PBEsol on HSE06 geometries gives F on O's site next to Ti on Hf's site in HfO2 (space group Pca21) (charge 0, spin 1/2, on the O site with 3 Hf at a mean 2.10 Å, about C1 symmetry, nucleus: F with 1 Ti at 2.15 Å and 2 Hf at 2.26 to 2.27 Å, part of the defect, 2.15 Å from the atom with the most spin) (remark: the electron may be partly the host's own; in a test radical the isotropic part was over 25% off the all-electron value) an a_iso(¹⁹F) of -7.17 MHz and a ¹⁹F axial hyperfine parameter (A∥ − a_iso)/2 of 11.8 MHz.
DD-PBE0 on HSE06 geometries gives the Ca_Ga-F_N complex in GaN (charge 0, spin 1/2, about C1 symmetry, nucleus: F with 2 Ga at 1.96 to 1.98 Å and 1 Ca at 2.18 Å, part of the defect, 2.65 Å from the atom with the most spin) (remark: this charge is never the stable one) an a_iso(¹⁹F) of 829 MHz, a ¹⁹F axial hyperfine parameter (A∥ − a_iso)/2 of 79.5 MHz and a site spin magnetisation (Voronoi-cell integration) of 0.108 electrons.